Simulation summary

gas-phase silylation Pt(acac)2 + SiHCl3 → Pt(SiCl3)(acac) + Hacac, Hacac: acetylacetone (enol), acac: acetylacetonate by ωB97X-D3(BJ) => newly formed H–O bond distance in product 2 1.01 Å, Mayer bond order of the second product's new hydrogen–oxygen bond 0.86